Calculated properties

rVV10 predicts that a two-dimensional structure of PdSe$_{6}$I$_{2}$ has an ionization potential of 5.61 eV. MS-PBEl predicts that the (100) surface of Ga2BAs3 [I-4m2] (3.8 Å film) has an ionization potential of 4.84 eV. vdW-DF-cx predicts that a sheet of Ge2SeTe [R3m] (1 layer) (remark: doubtful) has an ionization potential of 4.04 eV. hybrid DFT (HSE06) gives a (11$\bar{2}$0)-oriented Al$_{2}$YbSi$_{2}$ surface [P$\bar{3}$m1, No. 164] (4.1 Å slab) an ionization potential of 4.60 eV. DFT (PBEsol) gives a (100)-oriented PdCaBN surface [P4/nmm, No. 129] (9.3 Å slab) an ionization potential of 2.98 eV. hybrid DFT (HSE06) predicts that a (100)-oriented SnAg$_{2}$CaS$_{4}$ surface [I$\bar{4}$2m, No. 121] (9.2 Å slab) has an ionization potential of 6.27 eV. DFT (r2SCAN) gives a (100)-oriented ordered CdSe$_{0.2}$Te$_{0.8}$ surface [I$\bar{4}$m2, No. 119] (9.1 Å slab) an ionization potential of 5.59 eV. DFT (r2SCAN) gives a (010)-oriented ordered In$_{0.25}$Ga$_{0.75}$P$_{0.25}$As$_{0.75}$ surface [P1, No. 1] (6.0 Å slab) an ionization potential of 5.29 eV. DFT (r2SCAN) gives a (100)-oriented ordered ZnSn$_{0.5}$Si$_{0.5}$As$_{2}$ surface [I$\bar{4}$2m, No. 121] (14.2 Å slab) an ionization potential of 5.25 eV. DFT (r2SCAN) gives the (11-20) surface of MgCd2S2Te [P3m1] (6.4 Å film) an ionization potential of 5.78 eV. hybrid DFT (HSE06) predicts that a (010)-oriented arsenopyrite-type FeAsSe surface (5.8 Å slab) has an ionization potential of 4.98 eV. WC gives a (001) slab of Ca$_{2}$SiO$_{4}$ (calcium orthosilicate) [C2/c, No. 15] (14.9 Å slab) an ionization potential of 6.48 eV.